DFT results

Within DFT-r2SCAN, GaAl2B2P2N3 in Cm (remark: doubtful: the cell and its end members may not have kept one structure) is found to have an enthalpy of mixing ΔH_mix from the Imm2 end members GaAl2B2N5 and GaAl2B2P5 of 310.4 meV atom⁻¹.
Within DFT (LDA), GaAl2B2P3N2 in No. 44 (remark: doubtful: it includes the strain energy of another functional's geometry) is found to have an enthalpy of mixing ΔH_mix from the Imm2 end members GaAl2B2N5 and GaAl2B2P5 of 406.3 meV atom⁻¹.